Simulation summary

Q: What does r²SCAN+rVV10 give for a 3-atom Pt cluster on Si(111), with one CH3 on each top Si atom (remark: this method missed its lab check; reactions weren't searched for, so a lower one may exist)?
A: The energy difference E(surface bonds broken) − E(lowest intact form) is -3.10 eV.

Task: estimate the r²SCAN+rVV10 result for a 4-atom W cluster on α-cristobalite SiO2(101) with 4.9 Cl per nm² (remark: this method missed its lab check; reactions weren't searched for, so a lower one may exist).
Answer: energy difference E(surface bonds broken) − E(lowest intact form) -3.24 eV